{"compound": "α-cristobalite SiO2(101) with 4.9 Si-H per nm²", "system": "etch step (*O)3SiH + HF(g) + NH3(g) → (*O)2SiHF + *OH + NH3(g) (HF breaking the Si-O back bond, with NH3 as the proton's relay), 1.63 nm² surface cell", "method": "RPBE//r2SCAN+rVV10", "remark": "r2SCAN+rVV10 missed its lab check on barriers; a higher saddle may lie on the way; the saddle covers only a later part of the step; the saddle covers only part of the step", "reverse barrier (from the adsorbed products) [eV]": 0.16}
{"compound": "MoP (molybdenum phosphide)", "space_group": "No. 187", "system": "freestanding 0.84 nm (10-10) film, 6 atomic planes, asymmetric terminations, P-terminated upper surface with an ordered array of 9.7 Cl adatoms per nm², 300 K, current parallel to [0001]", "method": "r2SCAN", "remark": "not checked against measurements; the adsorbed atoms are so close that they probably repel and overlap", "ballistic conductance per width (Fermi level shifted by -0.2 eV) [G₀/nm]": 7.42, "ballistic conductance per width (Fermi level shifted by -0.1 eV) [G₀/nm]": 7.95, "ballistic conductance per width (Fermi level shifted by +0.1 eV) [G₀/nm]": 6.89, "ballistic conductance per width (Fermi level shifted by +0.2 eV) [G₀/nm]": 5.79}
{"compound": "P42/nmc tetragonal HfO2:(Nb,N), Nb on 6.25% of cation sites, N on 3.12% of anion sites", "system": "fully relaxed, single Hf30Nb2O62N2 SQS", "method": "r2SCAN+rVV10", "remark": "this method missed its lab check; the cell is held, and may deform if free; functionals disagree widely", "mean static permittivity (at fixed strain)": 72.2, "lowest principal static permittivity (at fixed strain)": 18.1, "middle principal static permittivity (at fixed strain)": 93.6, "highest principal static permittivity (at fixed strain)": 105.1}
{"compound": "surface step RhF6* + AlCl2* → RhF5* + AlCl2F* on the Al/Rh-terminated (110) face of RhAl", "method": "harmonic transition-state theory on rev-vdW-DF2", "remark": "this method missed its lab check on barriers; only an estimate, as no saddle converged", "log10 of the backward rate constant in s⁻¹ (300 °C, per site at unit coverages)": -21.8}